DFT results

[hybrid DFT (HSE06)] ilmenite NaBiO₃(112̄0) surface (R3̄), 5.6 Å slab: calculated band gap = 2.53 eV [observed: bulk NaBiO3 (R-3): band gap = 2.62 eV]
[DFT (PBEsol)] Ta₂NbC₃ (P3̄m1), neutral missing Nb atom (VNb), 24-atom supercell, referenced to the pure elements: defect formation energy = 4.75 eV
[DFT (PBE)] orthorhombic La₂Ti₂O₇ (Cmc2₁): lattice constant a = 3.896 Å, lattice constant b = 25.84 Å, lattice constant c = 5.688 Å
[PET-MAD-S 1.6 (machine-learned potential)] PbZnS₂(112̄0) surface (R3m), 5.8 Å slab: surface energy = 0.37 J/m²
[DFT (r2SCAN)] ThSb₂, (100) film, thickness ≈ 9 Å: work function = 4.94 eV
[HSE06@PBE] scheelite-type BaWO₄ (I4₁/a): calculated widest gap near the Fermi level = 6.417 eV, calculated gap between filled and empty levels = 6.417 eV
[rev-vdW-DF2] SnBiSbTe₄ (R3m), Ge substituting for Bi (GeBi), 1/4 substitution: substitution energy = 0.42 eV
[DFT (PBE)] PtCoO₂ delafossite(112̄0) surface, 8.6 Å slab: surface energy = 1.54 J/m²
[DFT (PBEsol)] Hf2TiS6 (C2/m), sheet, 1 layer (remark: doubtful: it includes the strain energy of another functional's geometry): energy of formation = -1.56 eV per atom
[WC] ScNbC₂ (R3̄m), neutral O in an interstitial position (Oᵢ), 28-atom supercell: density of states within about 0.4 eV of the Fermi level = 0.205 states/eV per atom
[DFT (r2SCAN)] ZrNbN2 (P-6m2): lattice constant a = 3.062 Å, lattice constant c = 5.565 Å, density = 7.797 g/cm³, mean distance to the nearest neighbour = 2.232 Å, mean distance from Zr to its 6 nearest neighbours = 2.286 Å
[DFT (PBEsol)] Al₂GaPAs₂(100) surface (Imm2), 4.0 Å slab: surface energy = 0.67 J/m²
[DFT (PBEsol)] GaAlS₃ (C2/m) (remark: without LO-TO splitting): top optical phonon = 479 cm⁻¹
[DFT (PBEsol)] NiZnSn₂(101̄0) surface (P3̄m1), 14.4 Å slab: work function = 4.39 eV
[DFT (PBE)] frohbergite (FeTe₂), (010) face, 9.4 Å slab (remark: doubtful): mean distance to the nearest neighbour = 2.499 Å, distance between the film's outermost nuclei = 8.164 Å, shortest distance between two atoms = 2.430 Å
[DFT (r2SCAN)] Cd₂ZnSTe₂(112̄0) surface (P3m1), 8.6 Å slab (remark: doubtful: it includes the strain energy of another functional's geometry): surface energy = 0.27 J/m²